Computed values

Calculations on rhombohedral CMgN₂ (space group R-3m) (under biaxial strain of +2.25% in the (0001) plane) with DFT (PBEsol) yield a calculated electronic band gap of 3.81 eV.

With DFT (PBEsol), we obtain for BaSrTaNbO7 (space group P1) (remark: doubtful: it relaxed to a cell whose proportions differ from the given one's by over 8%) a formation energy of -2.95 eV atom⁻¹.

Calculations on cubic AlLa₃O (space group Pm-3m) with PET-OMAD-S (machine-learned potential) yield a ν (Hill average) of 0.330, a polycrystalline longitudinal elastic wave velocity v_l of 3.947 km s⁻¹, an aggregate shear-wave velocity V_S of 1.991 km s⁻¹ and a Debye characteristic temperature from elastic data of 227.0 K.

Calculations on tetragonal Cu₂HfRh₄Zr₅ (space group I4mm) with DFT (PBEsol) yield a N(E) within ~0.4 eV of E_F of 0.832 states/eV per atom.

Calculations on tetragonal RhRu (space group P4/mmm) with HSEsol yield a N(E) within ~0.4 eV of E_F of 0.798 states/eV per atom.

With PBEsol+D3, we obtain for trigonal BiIn₂P (space group P3m1) a calculated electronic band gap of 0.00 eV.

Calculations on hexagonal Ba₂CuGa₂Zn (space group P-6m2) with TM yield a N(E) within ~0.2 eV of E_F of 1.002 states/eV per atom.

Calculations on rhombohedral HNaSeZn (space group R-3m) (+1.5% biaxial strain parallel to (11-20), zero out-of-plane strain) with PET-OMAD-S (machine-learned potential) yield an energy relative to the unstrained structure of 1.889 meV per atom and an average in-plane stress (σ_xx + σ_yy)/2 (tensile > 0) of 1.083 GPa.

With r2SCAN meta-GGA, we obtain for tetragonal Nb₂Pd₃PtTi₆ (space group I4mm) an average volume per atom of 16.1 Å3/atom.

Calculations on cubic Cd₄O₃Se (space group P-43m) with AK13 yield an effective mass of electrons of 0.13 mₑ.

With HSE06 hybrid DFT, we obtain for HfIr5Al4 (space group P4/mmm) a N(E) within ~0.2 eV of E_F of 0.138 states/eV per atom.

With r²SCAN+rVV10, we obtain for tetragonal AsMg₂Na₂Sb (space group P4mm) (1/1 SL) a hole conductivity effective mass (directional harmonic mean) of 0.460 mₑ.

Calculations on tetragonal Mg₂N₄SiSn (space group I-4) with r2SCAN meta-GGA yield a C13 of 134.3 GPa, a C33 of 200.1 GPa, a C44 of 133.4 GPa, a ν (Hill average) of 0.274, a polycrystalline longitudinal elastic wave velocity v_l of 7.937 km s⁻¹ and an aggregate shear-wave velocity V_S of 4.427 km s⁻¹.

With rVV10, we obtain for trigonal BeS (space group P-3m1) (under biaxial strain of -2% in the (0001) plane) an energy relative to the unstrained structure of 9.299 meV per atom and an average in-plane stress (σ_xx + σ_yy)/2 (tensile > 0) of -4.561 GPa.

With DFT (PBEsol), we obtain for Cs2RbKCl3F (space group Pm) a bulk modulus of 10 GPa.

Calculations on Mn3PdC (space group Pm-3m) with AM05+SOC (remark: not the ground state) yield a net spin moment of 1.79 μ_B/atom.